* ZnPd₅Se in P4/mmm: DFT-LDA formation enthalpy -0.30 eV atom⁻¹
* Ge₉Sn₅ in R3m: GGA-PBEsol average volume per atom 27.0 A^3/atom
* Ca6S5 in C2/m: r2SCAN meta-GGA lowest zone-center optical phonon frequency (negative if imaginary) 128.6 1/cm, directionally averaged lattice thermal conductivity κL at 300 K 10.69 W/(m·K), mean κ_lat of the monoisotopic crystal at T = 300 K 11.10 W/(m·K)
* SnSi3 in Fmm2: HSE06 hybrid DFT computed smallest direct gap 0.863 eV